Simulation summary

With r2SCAN+rVV10, we obtain for AgInSn2As4 [I-4] a magnetic moment of 0.00 μB/atom.
With r²SCAN, we obtain for CuAl [P213] a magnetic moment of 0.00 μB/atom.
With r²SCAN, we obtain for Y3CuO5 [R-3] a magnetic moment of 0.00 μB/atom.
Calculations on tin(IV) nitride [Cmmm] with r2SCAN+rVV10 yield a magnetic moment of 0.00 μB/atom.
With r2SCAN+U, we obtain for copper(II) oxide [C2/c] a magnetic moment of 0.00 μB/atom.
Calculations on NbMoO5F [Pm] with r2SCAN+rVV10 yield a magnetic moment of 0.00 μB/atom.
With r²SCAN, we obtain for ZnBe5N4 [Pmmn] a magnetic moment of 0.00 μB/atom.
With r²SCAN, we obtain for YMoAlC [F-43m] a magnetic moment of 0.00 μB/atom.
With r2SCAN+rVV10, we obtain for CdZnSn2Sb4 [I-42m] a magnetic moment of 0.00 μB/atom.
With HSE, we obtain for BiNbReO6 [R3] a magnetic moment of 0.00 μB/atom.
Calculations on Ti6NH [P-31c] with r²SCAN yield a magnetic moment of 0.00 μB/atom.
Calculations on Nb3V2Ge [P42/mmc] with r²SCAN (remark: the magnetic order is undecided) yield a magnetic moment of 0.00 μB/atom.
With r2SCAN+U, we obtain for CuMgFeO3 [Pbca] a magnetic moment of 0.00 μB/atom.
Calculations on LuNbO3 [Ima2] with r²SCAN yield a magnetic moment of 0.00 μB/atom.
With r2SCAN+rVV10, we obtain for 1T-nickel ditelluride a magnetic moment of 0.00 μB/atom.
With r²SCAN, we obtain for D019 Fe3Ga a magnetic moment of 1.84 μB/atom.